Crystal	Space group	System	Method	Remark	Result
orthorhombic Lu3B5O12	Pmna	Zr_Lu defect, site 4e at 0.13 0 0	r²SCAN with HSE06 band edges	-	transition level above valence band (+1/0) 4.90 eV; transition level below conduction band (+1/0) 2.27 eV; transition level above valence band (0/-1) 7.07 eV; transition level below conduction band (0/-1) 0.10 eV
LiTaF6	R-3	F vacancy	HSE06	-	transition level above valence band (+1/0) 6.77 eV; transition level below conduction band (+1/0) 1.84 eV
bixbyite In2O3	Ia-3	Zn_In–V_In complex	PBE0	the host may rearrange around Zn_In–v_In(+2); the host may rearrange around Zn_In–v_In(+1)	transition level above valence band (+2/+1) 0.81 eV
monoclinic Ba5SrO6	C2/m	K_Ba defect, site 4g at 0 0.34 0	r²SCAN with HSE06 band edges	further charges may be stable	transition level above valence band (0/-1) 0.49 eV; transition level below conduction band (0/-1) 2.99 eV
cubic ordered Ga0.25Al0.75Sb	P-43m	Mg_Al defect	HSE06	-	transition level above valence band (0/-1) 0.04 eV; transition level below conduction band (0/-1) 1.08 eV
tetragonal ordered AlSb0.5As0.5	P-4m2	V_Sb defect	r²SCAN+rVV10 with HSE06 band edges	further charges may be stable	transition level above valence band (+1/-1) 0.48 eV; transition level below conduction band (+1/-1) 0.85 eV
hexagonal Sr4Ta2O9	P63/m	H_i defect	DD-RSH-CAM	-	transition level above valence band (+1/-1) 5.17 eV; transition level below conduction band (+1/-1) 2.45 eV
triclinic Mg4ZrN4	P-1	Nb_Zr defect	DD-RSH-CAM	-	transition level above valence band (+1/0) 2.83 eV; transition level below conduction band (+1/0) 0.03 eV